Task: estimate the PBEsol0 result for Na6PBi [P-6m2] (+0.75% biaxial strain in the (0001) plane).
Answer: calculated smallest direct gap 0.969 eV

Q: What does MACE-MPA-0 (machine-learned potential) give for NiCu [Cmmm]?
A: The volume is 11.5 Å³/atom.

Task: estimate the SevenNet-0 (machine-learned potential) result for Cs2Sc2SO3 [R-3m].
Answer: shear modulus (Hill average) 9.51 GPa, Young's modulus (Hill average) 26.73 GPa, elastic constant C11 72.80 GPa, elastic constant C12 39.38 GPa, elastic constant C13 31.96 GPa and elastic constant C33 69.69 GPa

Task: estimate the DFT-PBEsol result for AgCuNiSn [F-43m].
Answer: density of states within about 0.2 eV of the Fermi level 0.402 states/eV per atom and mean Fermi velocity 8.218 10⁵ m/s

Q: What does MACE-MPA-0 (machine-learned potential) give for HfMo3N4 [C2/m]?
A: The shear modulus (Hill average) is 141.8 GPa and the Young's modulus (Hill average) is 372.2 GPa.

Task: estimate the DFT (LDA) result for an atomically thin sheet of HfSTe (strained +1.2% along both in-plane axes) (remark: doubtful).
Answer: work function 5.02 eV

Q: What does AM05 give for Mg3CdO4 [Pm-3m] (under biaxial strain of -1% in the (111) plane) (remark: doubtful)?
A: The hole mass (harmonic mean over directions) is 0.718 m_e.

Task: estimate the PET-OMAD-S (machine-learned potential) result for In2Ga2AlN5 [I-4m2].
Answer: elastic constant C44 100.1 GPa

Task: estimate the DFT-PBE result for Ba2InNbO6 [P4/mmm] (under biaxial strain of -1% in the (001) plane).
Answer: strain normal to the (001) plane 0.794 %

Q: What does DFT-r2SCAN give for Al4NPAs2 [I-4]?
A: The electron effective mass is 0.24 m_e.

Q: What does HSE06@PBE give for CdZnS2 [P3m1]?
A: The calculated band gap is 2.45 eV.

Q: What does DFT-r2SCAN give for HfW3Mo2N6 [P-3m1]?
A: The density of states within about 0.4 eV of the Fermi level is 0.374 states/eV per atom.

Q: What does rVV10 give for MoSnS4 [P2/m]?
A: The lowest optical phonon at the zone centre (negative if imaginary) is -82.83 cm⁻¹.

Q: What does DFT-PBE give for BaLi2SnSe4 [I-42m]?
A: The lattice constant a is 7.163 Å, the lattice constant c is 8.693 Å, the density is 4.362 g/cm³ and the mean distance to the nearest neighbour is 2.684 Å.
In experiments on it, a = 7.12, c = 8.45 Å (tetragonal).

Q: What does DFT (LDA) give for ZrCl4 [P2/c] (+0.75% biaxial strain in the (010) plane)?
A: The energy relative to the unstrained cell is 0.321 meV/atom and the mean in-plane stress, positive in tension is 0.271 GPa.

Q: What does DFT-PBEsol give for HfZrGe2O8 [I-4m2] (-1.5% biaxial strain in the (001) plane)?
A: The energy relative to the unstrained cell is 6.520 meV/atom and the mean in-plane stress, positive in tension is -5.786 GPa.